Calculated properties

## bare InP(111)A-(2×2), neutral Ga atom on In's site, surface supercell of 1.80 nm²
r2SCAN+rVV10 results
Bader charge of the Ga atom in the top atomic layer: 0.77 e
net atomic charge of Ga from Bader analysis, third layer: 0.90 e
net atomic charge of Ga from Bader analysis, fifth atomic layer: 0.93 e

## six-coordinated surface site of GaF₃(011̄2), top Ga atom (originally bonded to 6 F) carrying 2 acac (the surface has 2 F fewer), cell area 2.01 nm²
r2SCAN+rVV10 results
remark: a state may be metastable
Ga Bader charge: 2.19 e
total ligand charge from Bader analysis: -1.15 e
outward shift of the Ga atom: 0.01 Å
shortest bond distance from the Ga atom to the surface: 1.89 Å
CN of Ga to the surface (remaining bonds, excluding ligands): 4

## MgZnO₂ (space group Pmc2₁, orthorhombic), Ga on the Mg site, ordered alloy
DFT (r2SCAN) results
Bader charge of the Ga atom in charge state +1: 1.91 e